formula	space group	method	remark	result
Ti3SnN2	P63/mmc	DFT-r2SCAN	-	states at Fermi level with spin-orbit coupling 0.60 per eV per atom
K2Hg2Bi	Immm	r2SCAN+rVV10	-	formation energy -0.37 eV/atom
Pd2RhHf	P4/mmm, #123	DFT-r2SCAN	metallic, and in good metals electrons carry most of the heat	bulk over shear modulus 2.17; longitudinal sound speed 5.04 km/s; transverse sound speed 2.69 km/s; mean sound speed 3.01 km/s; Debye temperature 359 K; minimum lattice thermal conductivity 0.93 W/(m K)
GeSCl2	Pnna	r2SCAN+rVV10	-	volume 26.8 Å³/atom
C15H13N3O2	Pc, #7	r2SCAN+rVV10	-	nearest neighbours (H–N) 1.03 Å; nearest neighbours (C–H) 1.08 Å; nearest neighbours (O–N) 1.24 Å; nearest neighbours (C–N) 1.30 Å; nearest neighbours (C–C) 1.35 Å
AuTiSc2N	P4/mmm, #123	DFT-r2SCAN	-	formation energy -1.23 eV/atom
Cr2CoPt9	P4/mmm	DFT-r2SCAN	-	volume 14.8 Å³/atom
Ga2PdRhSr	I-4m2, #119	DFT-r2SCAN	-	electrons per atom (filled shells, Ga 4p) 2.3; band centre from the Fermi level (filled shells, Ga 4p) -2.70 eV
Y2TmK3S6	C2/m, #12	r2SCAN+rVV10 shifted to the HSE06 gap	-	refractive index at long wavelengths 2.14; electronic permittivity 4.60; refractive index at 589 nm 2.24; birefringence at long wavelengths 0.094; birefringence at 589 nm 0.117; Abbe number 16
Cu4P	I-42m, #121	DFT-r2SCAN	-	colour CIELAB (L*) 79; colour CIELAB (a*) -5; colour CIELAB (b*) 0.00; colour CIELAB (C*) 5
HfPdF6	Fm-3m, #225	DFT-r2SCAN	-	mean Bader charge (Pd) 1.45 e; mean Bader charge (Hf) 2.93 e; mean Bader charge (F) -0.73 e
Li2AgBrCl2	Cmc21	DFT-r2SCAN	-	mean Bader basin volume (Li) 3.7 Å³; mean Bader basin volume (Ag) 23.8 Å³; mean Bader basin volume (Br) 38.7 Å³; mean Bader basin volume (Cl) 35.2 Å³
ScBi2Rb3Se6	C2/m, #12	r2SCAN+rVV10	-	distance to the next valence band 0.34 eV
Ba2Zn2In	Immm	DFT-r2SCAN	-	volume 31.7 Å³/atom
MnHf10Sb5	I422, #97	DFT-r2SCAN	-	volume 21.0 Å³/atom
Sr2PdAuSb2	P-6m2	r2SCAN+rVV10	-	bulk modulus 60 GPa